Crystal	Space group	Method	States at the Fermi level [per eV per atom]
AlLa₂Ni	R3m	DFT (r2SCAN)	1.02
Rh2Zn3Ga2	C2/m	DFT (r2SCAN)	0.26
Sc4Ag3Au2	P-3m1	DFT (r2SCAN)	0.75
Ga₂Y	P6/mmm	DFT (r2SCAN)	0.36
AlMgPt₂Sr	I4̄m2	DFT (r2SCAN)	0.39
NiSn₃V₁₂	Pmmm	DFT (r2SCAN)	0.91
Mo₄RuV₅	P4/mmm	DFT (r2SCAN)	0.55
Br₄Cl₂CoCs₂	Immm	r2SCAN+U+rVV10	0.32
Na₂RaSn	Pmmn	DFT (r2SCAN)	0.025
Au₃Si₂Y	C2/m	DFT (r2SCAN)	0.32
CGeLa₃	Pmc2₁	DFT (r2SCAN)	0.68
L12 Au₃Li	-	DFT (r2SCAN)	0.29
BaIn2Sb2	R-3m	r2SCAN+rVV10	0.004
Br₇Cr₂Cs₂Rb	I4/mmm	r2SCAN+U+rVV10	0.18
Cs3HgBr6	Cmc21	r2SCAN+rVV10	0.044
LaAl2Ge2	P-3m1	DFT (r2SCAN)	0.35
Ca2Ni3RhSn4	P-4m2	DFT (r2SCAN)	0.48
Hf2AuSb3	P-4m2	DFT (r2SCAN)	0.47
IrNi₂Si	P4/mmm	DFT (r2SCAN)	0.42
CsI₄Sn	Cmcm	r2SCAN+rVV10	0.25
Ca2Pd3AlSi4	P-4m2	DFT (r2SCAN)	0.36
BaPdTe₃Y	Cmcm	r2SCAN+rVV10	0.53
AlHfPtRh	I4̄m2	DFT (r2SCAN)	0.16
PtRhRuTa	Pmmm	DFT (r2SCAN)	0.44
Cr₃GeN	P4̄m2	DFT (r2SCAN)	0.66
YMg9Ag3	C2/m	DFT (r2SCAN)	0.52
AsPdSc	P6₃mc	DFT (r2SCAN)	0.029
Pt₂Rh₄V	C2/m	DFT (r2SCAN)	0.89
La2Ag4Zn3	Fmmm	DFT (r2SCAN)	0.51
Hf₂TaZn₆	P6/mmm	DFT (r2SCAN)	0.56
CuPdPtZn	F4̄3m	DFT (r2SCAN)	0.17
SrNi2Zn	R-3m	DFT (r2SCAN)	0.52